Simulation summary

Au2SbF8 (C2/m) by rev-vdW-DF2 => average interlayer distance d 3.886 Å
La2RhSe (R-3m), chlorine at the selenium position (ClSe), 1 in 7 by DFT (r2SCAN) => ΔE_sub -0.01 eV
Pt2SSe3, As substituting for Se (site 2 of 2) in a sheet, 1 in 12 by hybrid DFT (HSE06) => calculated width of the largest electronic gap close to EF 1.561 eV, calculated occupied-unoccupied gap 0.000 eV
Ca3Ga4Al2 (C2/m), neutral antisite aluminum on the calcium sublattice (AlCa) (12-fold site), 27-atom cell, from the pure elements by DFT (r2SCAN) => defect formation energy 2.70 eV
SrAgCu (P-6m2) by DFT (PBEsol) (remark: without LO-TO splitting) => maximum zone-center phonon frequency (no LO-TO splitting) 170 cm-1
Y5Co2Cu (Fmmm) by DFT (PBEsol) (remark: doubtful: it relaxed to a cell whose proportions differ from the given one's by over 8%) => density of states within about 0.4 eV of the Fermi energy 1.050 states/eV per atom
Y2Rh3Cu (R-3m) by MACE-MPA-0 (machine-learned potential) => ΔHf -0.64 eV/atom
PtGaGe (F-43m) by WC => density of states within about 0.2 eV of the Fermi energy 0.332 states/eV per atom, ⟨vF⟩ 9.127 10⁵ m/s
GaI2 (C2/m), zinc at the gallium position (ZnGa), 1 in 8 by optB88-vdW (remark: doubtful: it includes the strain energy of another functional's geometry) => ΔE_sub 0.56 eV
Sc6Zn5Sn (010) (Cmmm), 21.3 Å film by hybrid DFT (HSE06) => density of states within about 0.2 eV of the Fermi energy 0.686 states/eV per atom
CrFeIr2 (Pmm2), manganese at the chromium position (MnCr), 1 in 8 by DFT (PBEsol) (remark: doubtful: the cells may be in different spin or electronic states, so their differences needn't come from the stated change) => ΔE_sub -0.10 eV
Mg2ZnSi (010) (Amm2), 7.8 Å film by hybrid DFT (HSE06) => density of states within about 0.2 eV of the Fermi energy 0.362 states/eV per atom
Na2TlAs (010) (P21/m), 6.8 Å film by optPBE-vdW => calculated bandgap 0.72 eV
VNi14Ge (P4/mmm), neutral oxygen interstitial (O(i)), 32-atom cell by DFT (r2SCAN) => density of states within about 0.4 eV of the Fermi energy 0.985 states/eV per atom, electron spin polarization in an energy window around EF -58.22 %, net magnetic moment of the simulation cell (spin only) 12.57 μ_B, maximum site-projected spin moment 0.846 μ_B
La3InO3 (C2/m), neutral lanthanum-site vacancy (VLa) (site 1 of 3), 28-atom cell by r2SCAN+D3(BJ)-ATM (remark: doubtful) => density of states within about 0.4 eV of the Fermi energy 0.352 states/eV per atom
Ca2Mg3Y (P4/mmm), (110) surface, 10.8 Å film by HISS (remark: doubtful: it includes the strain energy of another functional's geometry) => surface energy σ 0.72 J m⁻²
Ta2Cr3Fe (R-3m) by DFT (PBEsol) => atomic volume 13.2 Å³ per atom
BaLaPd2P2 (11-20) (P-3m1), 10.5 Å film by MACE-MPA-0 (machine-learned potential) => surface energy σ 1.01 J m⁻²
TiNbPd2Si2 (Pmn21), As substituting for Si (next to 2 Nb, 4 Pd and 3 Ti), 25% As by DFT (r2SCAN) => a 3.787 Å, b 6.431 Å, unit cell dimension c 7.453 Å, avg. dopant–NN distance (9 neighbors) 2.628 Å, atomic volume change ΔΩ/Ω0 1.582 %
double perovskite Ca3TeO6, arsenic at the oxygen position (AsO) (site 2 of 3), 1 in 24 by r2SCAN+D4 => net magnetic moment of the simulation cell (spin only) 1 μ_B, maximum site-projected spin moment 0.415 μ_B
Zr2Sn (001) (I4/mmm), 14.3 Å film by GAM => E_vac − EF 3.39 eV
Mg2Cu3Ge (R-3m), silicon at the germanium position (SiGe), 1 in 4 by DFT (r2SCAN) => density of states within about 0.4 eV of the Fermi energy 0.245 states/eV per atom
Pd7PtSn (Fmm2) by DFT (PBEsol) => atomic volume 15.1 Å³ per atom
Sr2TiRuO6 (Fm-3m) by r2SCAN+D3(BJ)-ATM (remark: doubtful) => density of states within about 0.4 eV of the Fermi energy 0.230 states/eV per atom
Pt2SnSb3 (Pm), neutral platinum-site vacancy (VPt) (next to 4 Sb and 2 Sn), 24-atom cell by hybrid DFT (HSE06) => density of states within about 0.4 eV of the Fermi energy 0.287 states/eV per atom
Pb3Sn3SeTe5 (P2/m), indium at the lead position (InPb) (next to 6 Te), 1 in 6 by hybrid DFT (HSE06) => ΔE_sub 0.48 eV
Ta4VMoC4 (P-1), Sc substituting for Ta (site 2 of 2), 1 in 12 by BLYP => density of states within about 0.4 eV of the Fermi energy 0.523 states/eV per atom
Ba3As2S8 (P-3m1) by PBEsol+D3(BJ) (remark: doubtful) => hole effective mass (harmonic mean over directions) 0.579 m0
Cs5F4Cl (C2/m) by DFT (PBEsol) => atomic volume 29.1 Å³ per atom
HgAs2 (P-3m1), (10-11) surface, 13.9 Å film by DFT (PBEsol) => E_vac − EF 4.58 eV
cubic perovskite TlMnCl3, neutral lithium interstitial (Li(i)), 30-atom cell, from the pure elements by MACE-MPA-0 (machine-learned potential) => defect formation energy -0.86 eV
Pt3Cu2 (10-10) (P-3m1), 7.0 Å film by hybrid DFT (HSE06) => calculated bandgap 0.00 eV